{"formula": "TiTa2", "sg": "I4/mmm", "case": "(110) surface, 7.0 Å film", "xc": "TASK", "workfunction [eV]": 4.61}
{"formula": "Ru2Co3", "sg": "C2/m", "case": "(100) surface, 10.9 Å film", "xc": "r2SCAN", "workfunction [eV]": 4.71}
{"formula": "GaRhSr(100) surface", "sg": "P4/nmm, No. 129", "case": "4.4 Å slab", "xc": "r2SCAN", "workfunction [eV]": 3.07}
{"formula": "Pt₂Co(001) surface", "sg": "I4₁/amd, No. 141", "case": "22.9 Å slab", "xc": "HSE06", "workfunction [eV]": 5.02}
{"formula": "In₆Mg₂Sr(100) surface", "sg": "Immm, No. 71", "case": "8.9 Å slab", "xc": "r2SCAN+SOC", "workfunction [eV]": 3.85}
{"formula": "MgZrSn", "case": "(001) film, about 8 Å thick (on the ordered crystal's own axes), with Ge for the outermost Sn", "xc": "LDA", "workfunction [eV]": 4.28}
{"formula": "ZnNiY₂", "case": "(110)-oriented film, ~10 Å thick, outermost Y replaced by Lu", "xc": "BEEF-vdW", "workfunction [eV]": 3.55}
{"formula": "Fe(0001) surface", "sg": "R-3m, No. 166", "case": "13.5 Å slab", "xc": "HSE06", "workfunction [eV]": 4.63, "measured": "Fe (Im-3m): work function = 4.31 eV (average of many determinations)"}